Calculated properties

monoclinic IrNiFe2Ag3 [Cm, no. 8] by r²SCAN -> Fe-site bond distance averaged over the first neighbor shell 2.708 Å
monoclinic Y2FeMoCSi2 [Cm, no. 8] by r²SCAN -> Fe-site bond distance averaged over the first neighbor shell 1.801 Å